MgZr5In3 (P6_3/mcm) by r²SCAN → volume per atom 22.2 Å3/atom
LiHF (Fmmm) by r2SCAN+rVV10 → electron m* (∥ a) 0.55 m_e, m_e*[010] 0.69 m_e